First-principles data

non-polar orthorhombic (Pbcn) HfO2 with Sc on 6.25% of the cation sites and compensating vacancies on 1.56% of the O sites (clamped to the polar phase's (001) plane at -1% biaxial strain, in its own lowest orientation, one quasi-random Hf30Sc2O63 cell) was studied in r2SCAN meta-GGA (remark: not checked against measurements), where its min(a_pc, b_pc, c_pc) equals 4.980 angstrom, its pseudocubic lattice parameter b_pc, with a_pc ≤ b_pc ≤ c_pc equals 5.188 angstrom and its long-axis lattice parameter of the pseudocubic cell equals 5.675 angstrom.

Within DFT (PBEsol), orthorhombic antipolar Hf0.5Zr0.5O2 (space group No. 61, Pbca) containing silicon on 3.12% and cerium on 3.12% of its cation sites (zero external stress, random alloy modelled by one Hf15Zr15SiCeO64 SQS) (remark: not checked against measurements) is found to have a min(a_pc, b_pc, c_pc) of 5.010 angstrom, a pseudocubic lattice parameter b_pc, with a_pc ≤ b_pc ≤ c_pc of 5.070 angstrom and a long-axis lattice parameter of the pseudocubic cell of 5.226 angstrom.

polar orthorhombic (Pca21) Hf0.5Zr0.5O2 with Mg on 3.12% of the cation sites and compensating vacancies on 1.56% of the O sites (clamped to the polar phase's (001) plane at +3% biaxial strain, in its own lowest orientation, one quasi-random Zr16Hf15MgO63 cell) was studied in DFT (PBEsol) (remark: not checked against measurements), where its min(a_pc, b_pc, c_pc) equals 4.945 angstrom, its pseudocubic lattice parameter b_pc, with a_pc ≤ b_pc ≤ c_pc equals 5.184 angstrom and its long-axis lattice parameter of the pseudocubic cell equals 5.391 angstrom.

Within r2SCAN meta-GGA, antipolar orthorhombic (Pbca) ZrO2 with Y on 12.5% of the cation sites and compensating vacancies on 3.12% of the O sites (clamped to the polar phase's (001) plane at 0% biaxial strain, in its own lowest orientation, one quasi-random Zr28Y4O62 cell) (remark: not checked against measurements) is found to have a min(a_pc, b_pc, c_pc) of 5.107 angstrom, a pseudocubic lattice parameter b_pc, with a_pc ≤ b_pc ≤ c_pc of 5.112 angstrom and a long-axis lattice parameter of the pseudocubic cell of 5.298 angstrom.

Within HSE06 hybrid DFT, monoclinic Hf0.5Zr0.5O2 (P21/c) alloyed with Y and P at 6.25% and 6.25% of the metal sites, respectively (zero external stress, random alloy modelled by one Hf14Zr14Y2P2O64 SQS) (remark: not checked against measurements) is found to have a min(a_pc, b_pc, c_pc) of 5.167 angstrom, a pseudocubic lattice parameter b_pc, with a_pc ≤ b_pc ≤ c_pc of 5.192 angstrom and a long-axis lattice parameter of the pseudocubic cell of 5.381 angstrom.

Within r2SCAN meta-GGA, antipolar Pbca HfO2 co-doped with 6.25% La on the cation sublattice and 3.12% H on the anion sublattice (zero external stress, random alloy modelled by one Hf30La2O62H2 SQS) (remark: not checked against measurements) is found to have a min(a_pc, b_pc, c_pc) of 5.040 angstrom, a pseudocubic lattice parameter b_pc, with a_pc ≤ b_pc ≤ c_pc of 5.100 angstrom and a long-axis lattice parameter of the pseudocubic cell of 5.253 angstrom.

non-polar orthorhombic (Pbcn) HfO2 with Sr on 3.12% of the cation sites and W on 3.12% of the cation sites (stress-free, one quasi-random Hf30SrWO64 cell) was studied in r2SCAN meta-GGA (remark: not checked against measurements), where its min(a_pc, b_pc, c_pc) equals 4.921 angstrom, its pseudocubic lattice parameter b_pc, with a_pc ≤ b_pc ≤ c_pc equals 5.228 angstrom and its long-axis lattice parameter of the pseudocubic cell equals 5.739 angstrom.

polar orthorhombic (Pca21) ZrO2 with uncompensated vacancies on 1.56% of the O sites (clamped to the polar phase's (111) plane at -2% biaxial strain, in its own lowest orientation, Zr32O63 cell) was studied in r2SCAN+rVV10 (remark: not checked against measurements), where its min(a_pc, b_pc, c_pc) equals 5.029 angstrom, its pseudocubic lattice parameter b_pc, with a_pc ≤ b_pc ≤ c_pc equals 5.038 angstrom and its long-axis lattice parameter of the pseudocubic cell equals 5.221 angstrom.

Nd-doped monoclinic ZrO2 (P21/c) with Nd on 6.25% of cation sites and charge-compensating vacancies on 1.56% of O sites (film constrained in plane to the (001) net of the polar phase, biaxially strained by 0%, own lowest-energy orientation, alloy modeled by one Zr30Nd2O63 SQS) was studied in DFT (PBEsol) (remark: not checked against measurements), where its min(a_pc, b_pc, c_pc) equals 5.073 angstrom, its pseudocubic lattice parameter b_pc, with a_pc ≤ b_pc ≤ c_pc equals 5.279 angstrom and its long-axis lattice parameter of the pseudocubic cell equals 5.304 angstrom.

antipolar orthorhombic (Pbca) HfO2 with Tb on 12.5% of the cation sites and compensating vacancies on 3.12% of the O sites (stress-free, one quasi-random Hf28Tb4O62 cell) was studied in DFT (PBEsol) (remark: not checked against measurements), where its min(a_pc, b_pc, c_pc) equals 5.045 angstrom, its pseudocubic lattice parameter b_pc, with a_pc ≤ b_pc ≤ c_pc equals 5.111 angstrom and its long-axis lattice parameter of the pseudocubic cell equals 5.246 angstrom.

Ba-doped antipolar orthorhombic Pbca Hf0.5Zr0.5O2 with 3.12% Ba on the cation sites and 1.56% charge-compensating O vacancies on the O sites (film constrained in plane to the (001) net of the polar phase, biaxially strained by 0%, own lowest-energy orientation, alloy modeled by one Zr16Hf15BaO63 SQS) was studied in r2SCAN+rVV10 (remark: not checked against measurements), where its min(a_pc, b_pc, c_pc) equals 5.043 angstrom, its pseudocubic lattice parameter b_pc, with a_pc ≤ b_pc ≤ c_pc equals 5.087 angstrom and its long-axis lattice parameter of the pseudocubic cell equals 5.272 angstrom.

Within r2SCAN meta-GGA, monoclinic Hf0.5Zr0.5O2 (P21/c) alloyed with Y and W at 6.25% and 3.12% of the metal sites, respectively (zero external stress, random alloy modelled by one Zr15Hf14Y2WO64 SQS) (remark: not checked against measurements) is found to have a min(a_pc, b_pc, c_pc) of 5.148 angstrom, a pseudocubic lattice parameter b_pc, with a_pc ≤ b_pc ≤ c_pc of 5.213 angstrom and a long-axis lattice parameter of the pseudocubic cell of 5.326 angstrom.

antipolar orthorhombic (Pbca) Hf0.5Zr0.5O2 with Sc on 9.38% of the cation sites and V on 9.38% of the cation sites (stress-free, one quasi-random Hf13Zr13Sc3V3O64 cell) was studied in r2SCAN meta-GGA (remark: not checked against measurements), where its min(a_pc, b_pc, c_pc) equals 4.983 angstrom, its pseudocubic lattice parameter b_pc, with a_pc ≤ b_pc ≤ c_pc equals 5.054 angstrom and its long-axis lattice parameter of the pseudocubic cell equals 5.215 angstrom.